According to LDA, Au2HfIn (Fm-3m) has a calculated density of 15.64 g cm⁻³, an energy relative to the most stable decomposition products of 54 meV atom⁻¹ and a Fermi-level density of states of 0.28 per eV per atom.